Computed values

When a (100)-oriented tetragonal CaGePRh$_2$ surface (space group I4mm) (10.1 Å film) is calculated with r2SCAN+D3(BJ), the surface energy is 1.73 J m⁻².
We ran HSE12s on the (001) surface of BaSr2Pd (space group Cmcm) (10.4 Å film) (remark: doubtful: it includes the strain energy of another functional's geometry) and found that its surface energy is 0.33 J m⁻².